{"compound": "TiWCo8Al2", "space_group": "P3m1", "system": "neutral Co-on-Al antisite (next to 3 Al, 12 Co and 1 Ti), 36-atom cell, from the pure elements", "method": "BEEF-vdW", "remark": "doubtful: it includes the strain energy of another functional's geometry", "defect formation energy [eV]": 1.02}
{"compound": "Al2PSb", "space_group": "R3m", "system": "neutral Al vacancy (next to 3 P and 1 Sb), 72-atom cell, from the pure elements", "method": "LDA", "remark": "doubtful: it includes the strain energy of another functional's geometry", "defect formation energy [eV]": 3.28}
{"compound": "Zr2Pt3S5Se5", "space_group": "P3m1", "system": "neutral Se interstitial, 45-atom cell, from the pure elements", "method": "PET-MAD-S 1.6+D3(BJ) (machine-learned potential)", "defect formation energy [eV]": 1.69}
{"compound": "La3PdGe3", "space_group": "Imm2", "system": "neutral Ge vacancy (next to 2 Ge), 35-atom cell, from the pure elements", "method": "r2SCAN", "defect formation energy [eV]": 1.96}
{"compound": "V9S8", "space_group": "P1", "system": "neutral vanadium vacancy (site 9 of 9), 34-atom cell, V-rich", "method": "LDA", "remark": "doubtful: it includes the strain energy of another functional's geometry", "defect formation energy [eV]": 2.26}
{"compound": "Ti5Ga2Sn", "space_group": "Fmmm", "system": "neutral Ti vacancy (site 1 of 3), 32-atom cell, from the pure elements", "method": "PBEsol", "defect formation energy [eV]": 2.22}
{"compound": "CaCu2Al", "space_group": "R-3m", "system": "neutral Cu interstitial, 32-atom cell, from the pure elements", "method": "PBEsol", "defect formation energy [eV]": 0.60}
{"compound": "Pd3Se2", "space_group": "R32", "system": "neutral Se vacancy, 45-atom cell, Pd-rich", "method": "HSE06", "remark": "doubtful: it includes the strain energy of another functional's geometry", "defect formation energy [eV]": 1.58}
{"compound": "α-BaZrP2O8", "space_group": "C2/m", "system": "neutral O interstitial, 36-atom cell, from the pure elements", "method": "SevenNet-l3i5 (machine-learned potential)", "defect formation energy [eV]": 1.75}
{"compound": "Ta3Nb3AsP5", "space_group": "P1", "system": "neutral Ta vacancy (next to 4 As and 2 P), 48-atom cell, from the pure elements", "method": "r2SCAN", "defect formation energy [eV]": 3.62}
{"compound": "Ir2InO6", "space_group": "P-31m", "system": "neutral In interstitial, 27-atom cell, from the pure elements", "method": "r2SCAN", "defect formation energy [eV]": -1.06}
{"compound": "K3Ta2PbO9", "space_group": "P-3m1", "system": "neutral K vacancy (site 1 of 2), 30-atom cell, from the pure elements", "method": "AM05", "remark": "doubtful: it includes the strain energy of another functional's geometry", "defect formation energy [eV]": 4.58}